Calculated properties

K2AgF4 (C2/m); DFT-PBE; shortest distance from Ag to another atom: 2.065 Å